## WF6 adsorbed on bare monoclinic HfO2(001), coverage 0.95 per nm², reacted: split into WOF5 (with O from the surface, on Hf) and F (on Hf), 1 W-F bond opened
HSE06-D3//r²SCAN+rVV10 results
remark: not checked against measurements; the surface is metastable, as it has a lower form; other products may be lower
reactive adsorption energy from the gas (negative if exothermic): -4.07 eV

## diamond cubic silicon (Fd-3m, No. 227), (F_i + C_Si) complex, charge 0, spin 1/2, about Cs symmetry, nucleus: Si with 1 F at 1.75 Å and 3 Si at 2.33 Å, 3.54 Å from the atom with the most spin
HSE06 hybrid DFT results
remark: this charge is never the stable one; probably depends on the cell's size; the isotropic part lacks core polarization
²⁹Si isotropic hf coupling (A_xx + A_yy + A_zz)/3: -19.0 MHz
axial component b of the ²⁹Si hyperfine tensor (A∥ = a + 2b): -1.14 MHz

## amorphous In2O3 (a-In2O3), O atom (bonded to 3 In at 2.12 to 2.16 Å), quenched sample no. 3, free of defects
HSE06 on r²SCAN geometries results
remark: such values missed their lab check; a learned potential made the glass
electric quadrupole coupling constant C_Q of the O-17 nucleus: 2.90 MHz

## interstitial H near the Si3N4/Si(001) interface, 0.2 Å on the Si side of interface 2, coordinated by 1 N at charge +1 and by 1 Si at charge -1
HSE06 hybrid DFT results
remark: one site in one model; a metastable level; includes a wider rearrangement of the stack; this method missed its lab check
(0/-1) charge transition level above the Si VBM: 0.00 eV
(0/-1) charge transition level below the CBM of Si: 1.13 eV
trap energy E_T − E_V for the 0/-1 transition, with respect to the a-Si3N4 valence band: 1.43 eV
(0/-1) charge transition level below the CBM of amorphous Si3N4: 3.01 eV